DFT results

1. PtAl (P213), free-standing [111] nanowire (d = 1.09 nm), 54 atoms per unit cell, composition Al27Pt27: r²SCAN (remark: partly reconstructed from the ideal cut) mean change in bond length on relaxing from the ideal cut -1.4 %, largest distance between nuclei across the wire 10.1 Å
2. bare Si(100), with buckled dimers (p(2×2)), surface Si atom (bonded to 3 Si, and to C of the adsorbate; 0.4 Å below the adsorbate-free surface's top heavy atom) beside intact adsorbed CF3COOH, coverage 0.85 per nm²: HSE06 ΔSCF on r²SCAN+rVV10 geometries (remark: at best metastable, as a reacted form is lower) core-level Si 2p3/2 binding energy (from the vacuum level of the adsorbate-free surface, calibrated to one measured line) 104.47 eV, core-level Si 2p3/2 binding-energy shift (relative to the substrate's own line) 0.18 eV
3. a-InGaZnO4 (cooling rate 270 K/ps), Ga atom (neighbours O at 1.81, 1.87 and 1.89 Å; nearest metal In at 2.93 Å; 2.34 Å from the defect) with the most spin in its sphere at an O vacancy holding one H (charge 0; as H on metal; the missing O was bonded to 1 In, 1 Ga and 2 Zn; nearest metals Zn at 1.7 Å, In at 2.1 Å, Ga at 2.3 Å, Zn at 2.4 Å and In at 3.4 Å): LAK on r²SCAN geometries (remark: not checked against measurements; a learned potential made the glass; it may ionize in a larger cell; the isotropic part lacks core polarization; this form is never the stable one in HSE06) isotropic ⁶⁹Ga hyperfine coupling 1543 MHz, principal ⁶⁹Ga hyperfine value (smallest in size) 1479 MHz, principal ⁶⁹Ga hyperfine value (middle in size) 1483 MHz, principal ⁶⁹Ga hyperfine value (largest in size) 1666 MHz
4. α-cristobalite SiO2(101) with a single-silanol density of 4.9 nm⁻², reaction O-H* + SiH3(NiPr2) → O-SiH2(NiPr2)* + H2 (first ligand exchange), 1.63 nm² surface cell: transition-state theory on HSE06-D3(BJ)//r²SCAN+rVV10 with a CCSD(T) cluster correction (remark: r2SCAN+rVV10 missed its lab check on barriers) log10 of the rate constant of crossing the barrier in s⁻¹ (from the adsorbed state, 100 °C) -10.8, log10 of the rate constant of crossing the barrier in s⁻¹ (from the adsorbed state, 200 °C) -6.0, log10 of the rate constant of crossing the barrier in s⁻¹ (from the adsorbed state, 300 °C) -2.9, log10 of the rate constant of crossing the barrier in s⁻¹ (from the adsorbed state, 400 °C) -0.7
5. OsAl (Pm-3m), antisite mixing between the sublattices, long-range order parameter S = 0.75, with 1 fully ordered and 0 fully disordered: GGA-PBEsol (remark: run without spin, though such a defect may be magnetic) density of states at the Fermi level 0.57 states/(eV atom), energy above the perfect crystal 0.109 eV/atom
6. Cl in place of one Mo atom in the top plane of the stepped Mo(321) surface, Cl relaxes off the site: rev-vdW-DF2 (remark: this method missed its lab check on pure metals) substitution energy (Cl taken from gaseous HCl minus ½ H2, Mo returned to solid Mo) -1.96 eV, segregation energy (from the like site 4.0 Å deep, negative if this site is favored) -5.57 eV
7. N on O's site in amorphous Ga2O3, at an O site originally bonded to Ga at 1.86 Å, Ga at 1.94 Å, Ga at 2.05 Å, Ga at 2.08 Å, Fermi level at the conduction band minimum, against ½N2 and ½O2: r²SCAN (remark: a learned potential made the glass; not checked against measurements, and a related check on crystals missed; a single hole may be bound too weakly; one site in one model) formation energy (charge 0) 4.60 eV
8. polar orthorhombic (Pca21) Hf0.5Zr0.5O2 with Sr on 6.25% of the cation sites and compensating vacancies on 3.12% of the O sites, (001) film at -2% biaxial strain, one quasi-random Hf15Zr15Sr2O62 cell, single domain, axis 1 the long one and 3 along the polarization as counted from fluorite: GGA-PBEsol (remark: not checked against measurements) piezoelectric constant e31 -0.54 C/m², piezoelectric constant e32 -1.90 C/m², piezoelectric constant e15 -0.03 C/m², piezoelectric constant e24 0.66 C/m²
9. a-Al2O3 with a surface OH coverage of 7.2 per nm², reaction O-H* + MoO2Cl2 → O-MoO2Cl* + HCl at a full inhibitor layer of butyl(dimethylamino)dimethylsilane (bound by SiMe2(nBu)(NMe2) + H* → SiC6H15* + C2H7N; 2.7 per nm²), lateral cell area 1.11 nm², under 10 Pa of gas: transition-state theory on ωB97M-V//r²SCAN+rVV10 (remark: not checked against measurements; one patch of a glass that a learned potential made; the slab has a lower form; with estimated vibrations) log10 of the net rate per site in s⁻¹, ignoring competing reactions (250 °C) -11.5, log10 of the net rate per site in s⁻¹, ignoring competing reactions (400 °C) -9.2, log10 of the net rate per site in s⁻¹, ignoring competing reactions (550 °C) -7.7
10. Ruddlesden-Popper phase Ba3Ti2O7, (001) film at +2% biaxial strain, space group Fmm2, the ideal Ruddlesden-Popper cell's axes a ≤ b: PBEsol on r²SCAN+rVV10 geometries (remark: not checked against measurements) mean Born effective charge of Ba along a 2.72 e, mean Born effective charge of Ba along b 2.72 e, mean Born effective charge of Ba along c 2.87 e, mean Born effective charge of Ti along a 5.55 e, mean Born effective charge of Ti along b 5.55 e, mean Born effective charge of Ti along c 5.56 e
11. AlHF2* → AlF2* + H* on the Al-terminated Al3Ti(110) surface: RPBE//rev-vdW-DF2 (remark: this method puts whole depositions too far uphill) reaction energy (each species adsorbed separately) 0.07 eV
12. tetragonal ZrO2, tin on the zirconium site (SnZr): r²SCAN with HSE06 band edges (remark: a further charge may be stable) highest stable charge 0.00 e, lowest stable charge -2 e
13. SnF4(001) slab, ligand transfer F* + SiCl4 → Cl* + SiFCl3, which hands Cl to a top Sn atom (originally bonded to 6 F), surface unit cell of 1.65 nm²: r²SCAN+rVV10 zero-point correction to the activation barrier (from the adsorbed state) 0.00 eV, zero-point correction to the transition-state energy (relative to the separated reactants) 0.02 eV, zero-point correction to the adsorption energy before reaction 0.02 eV, zero-point correction to the reaction energy (from the separated reactants to the separated products) 0.01 eV
14. dissociation of cyclic CH(SiI3)CHCHCHCH* into (Cp)* + SiI3* on Si-terminated TaSi2(10-12): RPBE//rev-vdW-DF2 (remark: not checked against measurements) reaction energy (each species adsorbed separately) -0.50 eV
15. o-phase HfO2(100) on an amorphous SiO2 layer, Si atom (bonded to 4 O at 1.56 to 1.67 Å; 4.1 Å from the defect's centre; 0.4 Å into the amorphous SiO2 from the interface) at interstitial O (charge 0; 1.3 Å into the amorphous SiO2 from the interface) in a stack: HSE06 ΔSCF (remark: atoms' shifts narrowly missed their lab check; one small model of the interface; the frozen core made Si's shifts 12% too large in test molecules) core-level Si 2p binding-energy shift (relative to the same atom without the defect) 0.02 eV
16. reaction Al(C2H5)2(acac)* → Al(C2H5)2* + acac* on Al-terminated RuAl(100), acac: acetylacetonate: harmonic transition-state theory on RPBE//rev-vdW-DF2 (remark: only an estimate, as no saddle converged) log10 of the forward rate constant in s⁻¹ (200 °C) -1.9, log10 of the forward rate constant in s⁻¹ (300 °C) 0.9, log10 of the forward rate constant in s⁻¹ (400 °C) 2.9, log10 of the backward rate constant in s⁻¹ (300 °C, per site at unit coverages) 10.4, log10 of the reaction probability per collision from the gas (300 °C) -13.4
17. Zn(acac) adsorbed on Co(0001), acac: acetylacetonate: r²SCAN+rVV10//rev-vdW-DF2 (remark: the same calculation in rev-vdW-DF2 missed its lab check; some starts fell apart, so it may be short-lived) formation energy (against Zn(s), CH4(g), H2O(g) and H2(g)) 4.40 eV
18. aqueous cleavage of the Si-N bond of Si(OSi(OH)3)(OH)2-NHSiH3 (a cluster model of nitride with silica on it) by F⁻, microsolvated by 3 extra waters, 1 mol/L etchant, associative route: r²SCAN-D4/SMD//B3LYP-D4 (remark: this method missed its lab check) Gibbs energy of the reactant complex relative to the separated reactants (25 °C) -11.4 kJ/mol, Gibbs energy of the first transition state relative to the separated reactants (Si-F forms, 25 °C) 20.4 kJ/mol, Gibbs energy of the first intermediate relative to the separated reactants (adduct, 25 °C) 9.3 kJ/mol, Gibbs energy of the second transition state relative to the separated reactants (2 H transfers, 25 °C) 33.9 kJ/mol, Gibbs energy of the second intermediate relative to the separated reactants (adduct, 25 °C) 14.3 kJ/mol, Gibbs energy of the third transition state relative to the separated reactants (Si-N breaks, 25 °C) 21.0 kJ/mol
19. Cl-Ge(111) surface with each top Ge atom singly terminated, etch step (*Ge)3GeCl + HF(g) → (*Ge)2GeClF + *GeH (HF breaking the Ge-Ge back bond), 1.25 nm² supercell: HSE06-D3(BJ)//r²SCAN+rVV10 (remark: its k-points omit Γ, so the gap may be too wide) calculated gap of the thin slab with its surface states (before the step) 1.72 eV, highest occupied level of the slab (before the step, relative to vacuum) -6.54 eV, lowest unoccupied level of the slab (before the step, relative to vacuum) -4.82 eV, calculated gap of the thin slab with its surface states (at the transition state) 1.63 eV, calculated gap of the thin slab with its surface states (with the products adsorbed) 1.78 eV
20. amorphous InGaZnO_x (In/Ga/Zn molar ratio 1/1/2), O atom (bonded to 1 In, 1 Ga and 2 Zn; to 1 In and 3 Zn without the defect; 2.66 Å from the defect) at interstitial H (charge -1; as H on metal; nearest metals Zn at 1.7 Å, Zn at 1.7 Å, Ga at 2.5 Å, Zn at 3.0 Å and Ga at 3.2 Å): r²SCAN (remark: such values missed their lab check; a learned potential made the glass; usually not the lowest form at this charge) quadrupole coupling C_Q of ¹⁷O -2.97 MHz, field-gradient asymmetry η 0.43
21. clean C54-TiSi2(001), surface Si atom (bonded to 2 Si and 3 Ti, and to O and C of the adsorbate; level with the adsorbate-free surface's top heavy atom) beside intact adsorbed CoCp(CO)2, coverage 0.64 × 10¹⁴ cm⁻²: RPBE ΔSCF on r²SCAN+rVV10 geometries (remark: its lab check passed, but had no case like this; the thin slab distorts; the surface is metastable, as it has a lower form; at best metastable, as a reacted form is lower; a bond of the surface opens) core-level Si 2p3/2 binding energy (from the Fermi level, calibrated to one measured line) 100.15 eV, core-level Si 2p3/2 binding-energy shift (relative to the substrate's own line) 1.07 eV
22. LaPtSn (P-62m), r2SCAN-relaxed structure: HSE product ρλ of resistivity and mean free path (constant mean free path, along a) 75.5 ×10⁻¹⁶ Ω m², product ρλ of resistivity and mean free path (constant mean free path, along c) 26.0 ×10⁻¹⁶ Ω m², product ρλ of resistivity and mean free path (constant mean free path, from the conductivity's mean over directions) 46.2 ×10⁻¹⁶ Ω m²
23. 180° (100) domain wall of tetragonal PbTiO3, with a and b clamped to SrTiO3: r²SCAN+rVV10 (remark: not checked against measurements) calculated band gap (of a single domain, on the supercell's k-mesh) 2.03 eV, calculated band gap (with the walls, on the supercell's k-mesh) 2.10 eV, valence band edge relative to a single domain's -0.04 eV, conduction band edge relative to a single domain's 0.03 eV
24. wurtzite-type AlN with calcium substituted on 16.7% and hafnium on 16.7% of the cation sites, (0001) film, -2% epitaxial strain, one Al32Ca8Hf8N48 SQS supercell, single-domain state: GGA-PBEsol (remark: not checked against measurements) elastic constant C11 270 GPa, elastic constant C12 137 GPa, elastic constant C13 120 GPa, elastic constant C33 248 GPa, elastic constant C44 65 GPa
25. Hf(NMe2)4 adsorbed on Si0.5Ge0.5(100)-(2×1), with one Cl on each dimer atom, molecularly adsorbed at 0.82 per nm²: HSE06-D3//r²SCAN+rVV10 (remark: not checked against measurements; one random arrangement of the alloy; at best metastable, as a reacted form is lower in r2SCAN+rVV10) adsorption energy (negative if bound) -0.71 eV
26. pair of neutral Y and Sb atoms in vacuum, lowest electronic state found, relative to the separated-atom limit: scalar-relativistic ωB97M-V (remark: not checked against measurements) interaction energy (0.7 Å apart) 996.9 eV, interaction energy (0.8 Å apart) 598.6 eV, interaction energy (0.9 Å apart) 373.4 eV, interaction energy (1 Å apart) 243.3 eV, interaction energy (1.1 Å apart) 163.7 eV, interaction energy (1.2 Å apart) 111.9 eV
27. OSG network (SiCOH) of composition Si27C18O45H54 with 1.5 silicon atoms per CH3 group, one CH4 molecule, energetically preferred site in one glass model, centered 3.05 Å from the nearest atom of the unperturbed network, closest approach H–H at 2.53 Å: PBE0-D3(BJ) on r²SCAN+rVV10 geometries (remark: not checked against measurements; the glass is a bond-switching model) solution energy (from the free gas, negative if bound) -0.27 eV
28. BaIrIn2 (Cmcm), r2SCAN structure, axes a < c < b: GGA-PBEsol mean Fermi velocity 5.26 ×10⁵ m/s
29. aqueous [SnCl3(OH)2(H2O)]⁻/[SnCl3]⁻ redox couple (reduction consumes 2 H⁺ and 2 e⁻ and releases 3 H2O): ωB97M-V/SMD//B3LYP-D4 with 12 explicit outer waters plus a DLPNO-CCSD(T) correction found without them (remark: the method's mean absolute error on like measurements is 0.09 V) standard reduction potential vs SHE 0.22 V
30. gallium atom replacing tellurium in a free-standing GaTe monolayer: HSE (remark: the spin is unsure; such sites, shapes and spins missed their lab check) net spin moment (charge +1) 2 μB
31. MgCl2(10-14), reaction Mg* + 2 Cl* + H(Me2amd)(g) → Mg vacancy + MgCl(Me2amd)(g) + HCl(g) (Me2amd = N,N'-dimethylacetamidinate) at a top Mg atom (originally bonded to 5 Cl), 1.56 nm² cell: r²SCAN+rVV10 (remark: this method missed its lab check on which materials etch) overall reaction energy per atom removed 3.48 eV
32. β-Si3N4 (P63/m), silicon–vacancy defect pair (SiN–VN), 3-fold Si-coordinated N site (mean distance 1.74 Å) and 3-fold Si-coordinated N site (mean distance 1.74 Å), total magnetic moment 0 μB for q = -2 and 1 μB for q = -3: HSE mass-weighted displacement ΔQ between the charge states (-2/-3) 1.55 amu^½ Å, largest displacement of an atom between the charge states (-2/-3) 0.14 Å